DFT results

According to r2SCAN, a Zn atom (bonded to 5 O; 3.88 Å from the defect) at an O vacancy holding one H (charge +1; as H on metal; the missing O was bonded to 1 In and 3 Zn; nearest metals In at 1.9 Å, Zn at 2.0 Å, Zn at 2.0 Å, Zn at 2.3 Å and Zn at 3.4 Å) in amorphous oxide of In and Zn in the atomic ratio 1:3 (remark: not checked against measurements; a learned potential made the glass; includes a lasting rearrangement of the glass; without the cell's charged background, about 0.2 eV higher per unit of positive charge; with the core hole its sign may differ) has an initial-state Zn 1s binding-energy shift (relative to its element's mean in the defect-free film) of 0.04 eV and an initial-state Zn 1s binding-energy shift (relative to the same atom without the defect) of 0.20 eV.